First-principles data

Compound & Symmetry & Method & Remark & Energy relative to the P213 phase [meV/atom] \\
\hline
FeSi & Fm-3m & revPBE & not the ground state; doubtful: it includes the strain energy of another functional's geometry & 745.5 \\